At the r²SCAN with semicore states level, an O atom (bonded to 3 In at 2.06 to 2.25 Å) in amorphous phase of In-Ga-Zn-O with 4:2:3 cation stoichiometry (no defects, quench #6) (remark: such values missed their lab check; a learned potential made the glass) shows a ¹⁷O quadrupole coupling C_Q (eQV_zz/h) of -4.38 MHz. According to HSE06-D3(BJ)//r²SCAN+rVV10, the reaction [CHO2]* + Hf(NMe2)4 → NMe2* + [CHO2]Hf(NMe2)3 (Hf(NMe2)4 = tetrakis(dimethylamido)hafnium) at a full inhibitor layer of HCOOH (bound by HCOOH + NH2* → CHO2* + NH3; 4.3 per nm²), less one molecule per cell, on amorphous Si3N4 surface with 4.3 NH2 nm⁻² and 4.3 NH nm⁻² (cell footprint 1.16 nm²) (remark: not checked against measurements; its edge-sharing tetrahedra may be unusually reactive; one patch of a glass that a learned potential made; the slab has a lower form) has a reaction energy to the adsorbed products, relative to the separated reactants of -1.62 eV and an energy of the separated products relative to the separated reactants of -0.82 eV. At the r²SCAN+rVV10 level, H2S adsorbed at the bare (101) facet of anatase-phase TiO2 (molecularly adsorbed at 0.86 per nm²) shows an E_def,surf of 0.13 eV, a distortion energy of the adsorbate, E_dist,ads of 0.00 eV, a ΔE_int of the deformed adsorbate and slab of -0.88 eV, a nonlocal vdW term of the adsorption energy of -0.17 eV, a ZPE change on adsorption of 0.08 eV and a top harmonic vibrational wavenumber of the adsorbate of 2617 cm^-1. At the PBE0-D3(BJ)//ωB97X-D3(BJ) level, the gas-phase reaction e + SnH2(CF3) → SnH(CF3) + H⁺ + 2e (remark: not checked against measurements) shows a thermodynamic threshold (T = 0 K) of 15.53 eV. According to HSE06 on r²SCAN geometries, a Ga atom (bonded to 4 O; 3.56 Å from the defect) at interstitial H (charge +1; as a hydroxyl; nearest metals Ga at 2.5 Å, Ga at 2.5 Å, Ga at 2.7 Å, Ga at 3.3 Å and Ga at 3.5 Å) in amorphous indium gallium oxide with an atomic In:Ga ratio of 1:2 (remark: such values missed their lab check; a learned potential made the glass) has a ⁷¹Ga C_Q of -11.9 MHz. At the r²SCAN+rVV10//rev-vdW-DF2 level, the reaction MoOF2* → MoOF* + F* on Mo(321) (remark: the same calculation in rev-vdW-DF2 missed its lab check; no saddle was found on the path) shows a barrier along the proposed path, relative to the adsorbed reactant of 0.14 eV. At the transition-state theory on rev-vdW-DF2//r²SCAN+rVV10 level, benzaldehyde adsorbed on W(110) (clean surface) (1.13 nm² supercell, gas pressure 10 Pa) (remark: this method missed its lab check on desorption) shows a log10(θ) at adsorption-desorption equilibrium for the intact molecule, 250 °C, reactions ignored of 0.0. At the r²SCAN+rVV10 level, the reaction O-[C2H6ClSi]* + MoCl5 → O-MoCl4* + [C2H6ClSi]Cl at a full inhibitor layer of dichlorodimethylsilane (bound by SiMe2Cl2 + H* → SiC2H6Cl* + HCl; 2.8 per nm²) on a-SiO2 (4.1 OH/nm²) (cell footprint 1.45 nm²) (remark: an unconfirmed saddle; one patch of a glass that a learned potential made; the slab has a lower form) shows an atoms-in-molecules (AIM) charge of the reacting O atom at the transition state of -1.65 e, an atoms-in-molecules (AIM) charge of the reacting Si atom at the transition state of 2.95 e, an atoms-in-molecules (AIM) charge of the reacting Mo atom at the transition state of 2.08 e and an atoms-in-molecules (AIM) charge of the reacting Cl atom at the transition state of -0.62 e. According to r²SCAN+rVV10, layered hexagonal GaN alloyed with Ca and Si (4.17% and 4.17% of the cation sublattice, respectively), flat layers imposed (fully relaxed, single Ga44Ca2Si2N48 SQS) has an effective coordination number of N of 3.6 and a mean bond length around N of 1.945 Å. According to B2GP-PLYP-D3(BJ)//ωB97X-D3(BJ), the gas-phase dissociative electron attachment e⁻ + SnH2(PMe3) → SnH2⁻ + PMe3 (remark: not checked against measurements) has a thermodynamic threshold (T = 0 K) of 0.16 eV. At the r²SCAN-D4//ωB97X-D3(BJ) level, the dissociative attachment of a free electron to MoCl3I (gas phase, products MoCl3⁻ and I) (remark: not checked against measurements) shows a thermodynamic threshold (T = 0 K) of 0.07 eV. At the HSE06 ΔSCF on r²SCAN+rVV10 geometries level, a surface Si atom (bonded to H and Si, and to 2 F of the adsorbate; 0.8 Å above the adsorbate-free surface's top heavy atom) beside reacted ClF3 (split into Cl (on Si) and 3 × F (on Si)) on H-terminated Si(100)-(2×1) (one H per dimer atom) (adsorbed at an areal density of 0.85/nm²) (remark: other products may be lower) shows a Si 2p3/2 binding energy (referenced to the vacuum level of the adsorbate-free surface, calibrated to one measured line) of 106.44 eV and an EB(Si 2p3/2) − EB(substrate Si 2p3/2) of 2.53 eV. At the PBE0-D3(BJ) level, gaseous InMe2(SiH3) shows a central-atom-to-ligand In-C distance of 2.164 Å, a central-atom-to-ligand In-Si distance of 2.586 Å, an intrinsic atomic orbital charge on the central In of 0.80 e and a Bader charge of the central In atom of 0.99 e. According to r²SCAN on PBEsol geometries, antisite disorder in PdSi (palladium monosilicide) [Pnma, no. 62] (chemical long-range order 0.75 on a scale from 0 for random to 1 for ordered) (remark: a cell changed shape, which a film might not allow) has a g(EF), electronic density of states per atom at the Fermi level of 0.28 states/(eV atom) and a per-atom energy increase over the pristine crystal of 0.144 eV atom⁻¹. According to r²SCAN+rVV10, the reaction 1/2 F2(g) → F(surface) on TiN(111), with a full layer of O in the places of the next N, after adsorbing 3.2 F per nm² (0.93 nm² cell) (remark: not checked against measurements; a rebuilt layer, which a real surface needn't reach) has a mean reaction energy between zero coverage and this coverage of -4.17 eV. At the HSE06 ΔSCF on r²SCAN+rVV10 geometries level, a Si atom (bonded to H and 3 C) of intact adsorbed SiHMe3 on clean α-Al2O3(0001) surface (adsorbed at an areal density of 0.73/nm²) (remark: its lab check passed, but had no case like this; at best metastable, as a reacted form is lower) shows a Si 2p3/2 binding energy (referenced to the vacuum level of the adsorbate-free surface, calibrated to one measured line) of 106.38 eV. At the HSE06 (relaxed in HSE06) level, interstitial chlorine in amorphous indium gallium zinc oxide (In:Ga:Zn = 1:3:2) (site that at charge -1 holds Cl as chloride bridging one Zn cation at 2.35 Å and two In cations at 2.54 and 2.67 Å, Fermi energy at the conduction band bottom, half of one Cl2 molecule as reference) (remark: a learned potential made the glass; not checked against measurements; one site in one model) shows a formation energy of the defect in the -1 charge state of -0.57 eV. At the PBE0-D3(BJ)/SMD//B3LYP-D4 level, the aqueous reaction SiF2(NH2)(NHSiH3) + H2O → SiH3(NH2) + SiF2(OH)(NH2) (undissociated molecules at 1 mol/L in pure water, no explicit solvent) (remark: checked against only a few measurements) shows a ΔG of reaction (25 °C) of -29.9 kJ mol⁻¹. At the harmonic transition-state theory on optB88-vdW//rev-vdW-DF2 level, CH3CN* + O* → CH2CN* + OH* on Co(0001) (remark: the same calculation in rev-vdW-DF2 missed its lab check on barriers) shows a log₁₀(k1/s⁻¹), forward step, per site with θ = 1 for each adsorbed reactant, T = 200 °C of -0.5, a log₁₀(k1/s⁻¹), forward step, per site with θ = 1 for each adsorbed reactant, T = 300 °C of 1.9, a log₁₀(k1/s⁻¹), forward step, per site with θ = 1 for each adsorbed reactant, T = 400 °C of 3.5 and a lg(k_rev/s⁻¹) at 300 °C, site-normalised, unit coverages of 7.6. At the r²SCAN level, an In atom (bonded to 6 O; 3.69 Å from the defect) at interstitial H (charge -1; as a hydroxyl; nearest metals In at 2.4 Å, In at 2.6 Å, Zn at 2.6 Å, In at 2.6 Å and In at 3.3 Å) in amorphous In-Ga-Zn oxide (In:Ga:Zn = 2:1:1) (remark: not checked against measurements; a learned potential made the glass; it may ionize in a larger cell; metals trap two of the electrons, and in HSE06 such forms are almost never as stable as charge +1; without the cell's charged background, about 0.2 eV higher per unit of positive charge; with the core hole its sign may differ) shows an In 1s XPS binding energy shift (initial-state approximation) referenced to the mean of all In sites in the defect-free film of 0.55 eV and a ΔEB(In 1s, initial state) with respect to the same site in the defect-free cell of 0.05 eV. According to harmonic transition-state theory on RPBE//rev-vdW-DF2, the reaction Ti(N(CH3)2)3(Cp)* → Ti(CH3NCH2)(N(CH3)2)2(Cp)* + H* on Si-terminated C54-TiSi2(111) (remark: the barrier may be too low, as DFT didn't follow the whole path) has a lg(k_rev/s⁻¹) at 300 °C, site-normalised, unit coverages of 5.1 and a log10 of the reactive uptake coefficient per gas-surface collision at T = 300 °C of -23.1. According to HSE06 (partly with r²SCAN force constants) + T-matrix and Boltzmann transport, Mn on Al's site in wurtzite AlN [P63mc] (charge +2, 2 unpaired electrons, no free-carrier scattering, 1e20 defects/cm³, averaged over directions) (remark: the same calculation in r2SCAN missed its lab check on dopants that give free carriers; the defect's scattering is probably a little low; leaves out scattering by the defect's spin or reorientation) has a drop in κ_lat at T = 300 K of 44 % and a 300 K thermal resistivity rise due to defects of 2.3 m K/kW. At the PBEsol + defect scattering theory level, W on Al's site in RuAl [Pm-3m] (remark: not checked against measurements) shows a Δρ0/c in the dilute limit of 4.41 μΩ cm per at.%. According to RPBE//rev-vdW-DF2, the reaction Mo(N(CH3)2)2N* → Mo(N(CH3)2)N* + N(CH3)2* on Mo/N-terminated β-Mo2N(001) has a forward activation barrier from the adsorbed reactant of 1.74 eV. According to HSE06 (relaxed in HSE06), V_O in a-In-Ga-Zn-O (In:Ga:Zn = 1:1:4) (sample #4, 156 atoms) (remark: a learned potential made the glass; not checked against measurements; the RPA puts such levels lower in energy; corrected for the glass's own relaxation) has a (+2/0) charge transition level below the conduction band minimum, between the most stable site of each charge state of -0.02 eV. According to r²SCAN, a SiO2 film on Si(001) (interface (2)) (remark: one small model of the interface; the same calculation in HSE06 missed its lab check) has a ΔEV = EV(Si) − EV(a-SiO2) of 3.27 eV and an electron barrier height from the Si CBM to the amorphous SiO2 CBM of 2.33 eV. At the RPBE//rev-vdW-DF2 level, ZnCl2(ads) → ZnCl(ads) + Cl(ads) on Rh(111) at a Zn precoverage of 11.9 nm⁻² (1.01 nm² of surface per periodic cell) (remark: the surface itself rearranges; the layer rearranges into a higher form than its reference, and a lower one may exist) shows an Ea,rev (from separately adsorbed products) of 0.15 eV. At the scalar-relativistic r²SCAN level, the Al + Ta system (two neutral atoms in free space) (minimum-energy electronic state among those found) shows a highest occupied molecular orbital energy at a separation of 0.25 Å of -5.26 eV, a highest occupied molecular orbital energy at a separation of 0.3 Å of -5.47 eV, a highest occupied molecular orbital energy at a separation of 0.35 Å of -5.26 eV, a highest occupied molecular orbital energy at a separation of 0.4 Å of -4.83 eV, a highest occupied molecular orbital energy at a separation of 0.45 Å of -4.03 eV and a highest occupied molecular orbital energy at a separation of 0.5 Å of -4.07 eV. At the r²SCAN-D4//ωB97X-D3(BJ) level, gaseous SnCl2(OEt) (name: dichloro(ethoxo)tin) (remark: not checked against measurements; the ion is at best metastable) shows an adiabatic ionization potential of 8.28 eV. At the binary-encounter-Bethe (BEB) theory on Hartree-Fock orbitals with an ωB97M-V threshold level, gaseous Si2 (name: disilicon) shows a maximum total electron-impact ionization cross section of 9.08 Å². According to rev-vdW-DF2, the reaction cyclo[C(CCH)CCHCHCH]* → cyclo[C(C)CCHCHCH]* + CH* on Ni/Si-terminated NiSi(111) (remark: this method missed its lab check; a much lower path may exist) has a forward activation barrier from the adsorbed reactant of 2.06 eV. According to HSE06 (relaxed in HSE06), N on O's site in amorphous In-Ga-Zn oxide (In:Ga:Zn = 2:1:3) (at an O site originally bonded to Ga at 1.78 Å, Zn at 1.88 Å, Zn at 1.97 Å) (remark: a learned potential made the glass; not checked against measurements, and a related check on crystals missed; the RPA puts such levels lower in energy; one site in one model) has a transition level ε(1-/1+) measured down from the CBM of 0.37 eV.